| compound | space group | theory | ΔHf [eV per atom] |
|---|---|---|---|
| BaPb2P2O8 | R3m | OFR2 | -2.25 |